| formula | space group | functional | E_above_hull [meV per atom] | atomization energy per atom [eV per atom] | ρ [g cm⁻³] | spin-orbit-corrected formation energy per atom [eV per atom] |
|---|---|---|---|---|---|---|
| Cu2ZnSiTe2S2 | C2 | r2SCAN | 54 | 3.46 | 5.12 | -0.405 |